DFT results

Within LDA, a parallel bilayer of CdI2-type ZnI2 sliding from AbC AbC to AbC BcA stacking (site letters run upward through the stack, cations lowercase and anions uppercase) (remark: not checked against measurements) is found to have a lattice const. (fixed to the 1L value) of 3.941 Å, a barrier to interlayer sliding from the AbC AbC stacking order of 18.92 meV per unit cell, a ΔEb/A for sliding out of AbC AbC stacking of 1.407 meV/Å^2, an interlayer sliding barrier out of the AbC BcA stacking of 9.98 meV per unit cell and a theoretical interlayer shear strength, sliding out of AbC AbC stacking of 276 MPa.
Within rev-vdW-DF2, a GaS multilayer of 4 layers with stacking sequence AbbA, CaaC, AccA, CaaC (site letters run upward through the stack, cations lowercase and anions uppercase) (remark: not checked against measurements) is found to have a lattice const. (fixed to the 1L value) of 3.600 Å, an electrostatic potential of the top vacuum region relative to the bottom one of 14.4 mV and a P_2D (out of plane, positive upward) of 0.128 pC/m.
a CuScP2Se6 monolayer with the CuInP2S6 prototype structure (relaxed from a polar start, dipole up) was studied in r²SCAN+rVV10 (remark: another form is lower than the polar one), where its in-plane lattice constant equals 6.402 Å.
Within r²SCAN+rVV10, a parallel bilayer of GaSe-type InS on SnSe2 sliding from AbC AbbA to AbC BccB stacking (site order bottom to top, uppercase = anion, coherently strained layers) (remark: not checked against measurements) is found to have an in-plane lattice constant of 3.836 Å, a SnSe2 layer strain (biaxial) of 0.53 %, a biaxial strain of the GaSe-type InS layer of -0.52 %, a change in the electrostatic potential step (top vacuum minus bottom vacuum) of -8.3 mV, a 2D ferroelectric polarization (half the magnitude of the out-of-plane dipole change per area on switching) of 0.037 pC/m and an interlayer binding energy (in AbC BccB stacking) of 15.33 meV/Å².
a parallel bilayer of MoSi2N4 sliding from AbBcBbA BcCaCcB to AbBcBbA CaAbAaC stacking (under a vertical pressure of 4 GPa, sites lettered from the bottom, anions in capitals) was studied in r²SCAN+rVV10 (remark: not checked against measurements), where its lattice const. (fixed to the 1L value) equals 2.891 Å, its change in the electrostatic potential step (top vacuum minus bottom vacuum) equals -478.6 mV, its 2D ferroelectric polarization (half the magnitude of the out-of-plane dipole change per area on switching) equals 2.119 pC/m, its potential energy barrier for sliding one layer over the other equals 25.76 meV per unit cell, its interlayer slip barrier per unit interface area equals 3.559 meV/Å^2 and its peak interlayer shear stress τ_max equals 1062 MPa.
Within optB86b-vdW, 6L WSe2 with AbA-BcB-CaC-AbA-CaC-BcB stacking (site letters run upward through the stack, cations lowercase and anions uppercase) (remark: not checked against measurements) is found to have a lattice const. (fixed to the 1L value) of 3.297 Å, an electrostatic potential of the top vacuum region relative to the bottom one of -50.6 mV and a P_2D (out of plane, positive upward) of -0.448 pC/m.
Within LDA, a bilayer of α-In2Se3-type Ga2Te3 (fourfold side down) on α-In2Se3-type Ga2Te3 (fourfold side up) sliding from AcBbA BaAcB to AcBbA CbBaC stacking (site letters run upward through the stack, cations lowercase and anions uppercase) (remark: not checked against measurements; a layer's own planes slip at some shifts, so it may keep its form only by symmetry) is found to have a lattice const. (fixed to the 1L value) of 4.038 Å.
a two-layer WSSe stack with atomic planes Se, W, S, S, W, Se from bottom to top, under interlayer sliding from AbA BcB into AbA CaC stacking (ε_biaxial = +2%, registry given bottom first, anions in caps) was studied in LDA (remark: not checked against measurements), where its strained lattice constant a (fixed at the isolated layer's value at this strain) equals 3.255 Å, its change in the electrostatic potential step (top vacuum minus bottom vacuum) equals 206.0 mV, its 2D ferroelectric polarization (half the magnitude of the out-of-plane dipole change per area on switching) equals 0.912 pC/m, its potential energy barrier for sliding one layer over the other equals 20.41 meV per unit cell, its interlayer slip barrier per unit interface area equals 2.225 meV/Å^2 and its peak interlayer shear stress τ_max equals 607 MPa.
a bilayer of GaSe-type GaInSe2 (Se-Ga-In-Se from the bottom) on SnSe2 sliding from AbC AccA to AbC BaaB stacking (site order bottom to top, uppercase = anion, coherently strained layers) was studied in r²SCAN+rVV10 (remark: not checked against measurements), where its in-plane lattice constant equals 3.844 Å, its SnSe2 layer strain (biaxial) equals 0.74 %, its biaxial strain of the GaSe-type GaInSe2 (Se-Ga-In-Se from the bottom) layer equals -0.74 %, its magnitude of the electrostatic potential step across a lone GaSe-type GaInSe2 layer on this lattice equals 0.282 V, its change in the electrostatic potential step (top vacuum minus bottom vacuum) equals -68.6 mV and its 2D ferroelectric polarization (half the magnitude of the out-of-plane dipole change per area on switching) equals 0.304 pC/m.
a bilayer of boron phosphide on MoSSe (S-Mo-Se from the bottom) sliding from AbA Bc to AbA Ca stacking (site order bottom to top, uppercase = anion, coherently strained layers) was studied in LDA (remark: not checked against measurements), where its in-plane lattice constant equals 3.181 Å.
a bilayer of PtSSe (S-Pt-Se from the bottom) on PtSSe (Se-Pt-S from the bottom) sliding from AcB CbA to AcB AcB stacking (site letters run upward through the stack, cations lowercase and anions uppercase) was studied in optB86b-vdW (remark: not checked against measurements), where its lattice const. (fixed to the 1L value) equals 3.625 Å.